Computed values

CaPtSi (space group P2_13), Si-site Sn (SnSi), 1 in 16 by r2SCAN meta-GGA => a-axis lattice constant 6.374 Å, mean distance between the dopant and its 3 nearest neighbours 2.563 Å, relative change in volume per atom 1.417 %
cubic Laves phase LaAl2 (space group Fd-3m), Al-site Sn (SnAl), 1 in 32 by r2SCAN meta-GGA => a-axis lattice constant 8.153 Å, mean distance between the dopant and its 6 nearest neighbours 2.967 Å, relative change in volume per atom 0.777 %
SrSc2In3 (space group P4/mmm), In-site Cd (CdIn) (14-fold site), 1 in 12 by r2SCAN meta-GGA => a-axis lattice constant 3.667 Å, length of lattice vector c 11.38 Å, mean distance between the dopant and its 14 nearest neighbours 3.293 Å, relative change in volume per atom -0.304 %
InAl5Sb6 (space group Pm), Al-site Ti (TiAl) (site 3 of 5), 1 in 10 by r2SCAN meta-GGA => a-axis lattice constant 7.655 Å, length of lattice vector b 4.436 Å, length of lattice vector c 10.81 Å, mean distance between the dopant and its 4 nearest neighbours 2.737 Å, relative change in volume per atom 0.879 %
spinel Mg2GeO4 by DFT (PBEsol) => a-axis lattice constant 8.260 Å, density ρ 4.366 g/cm³, mean nearest-neighbour (NN) spacing 1.868 Å, average distance from Mg to its 6 nearest neighbors 2.064 Å; vs measured: a = 8.255 Å (spinel, high-pressure form), density = 4.389 g/cm³ (spinel, single crystal, 298 K)
ScOCl, Cl-site I (ICl) in a sheet, 1 in 8 by HSE06 hybrid DFT => a-axis lattice constant 3.490 Å, length of lattice vector b 3.951 Å, vertical height h between the lowest and highest atoms 5.946 Å, mean distance between the dopant and its 2 nearest neighbours 2.878 Å, relative variation of the area per atom 0.669 %
TaRhNiCu (space group I-4m2), Rh-site Ru (RuRh), 12.5% Ru by r2SCAN meta-GGA => a-axis lattice constant 3.821 Å, length of lattice vector c 7.271 Å, mean distance between the dopant and its 12 nearest neighbours 2.657 Å, relative change in volume per atom 0.088 %
Fe5PtPd2Ni2 (space group P4mm), Pd-site Pb (PbPd) (site 1 of 2), 25% Pb by r2SCAN meta-GGA => a-axis lattice constant 2.673 Å, length of lattice vector c 18.54 Å, mean distance between the dopant and its 12 nearest neighbours 2.815 Å, relative change in volume per atom 3.521 %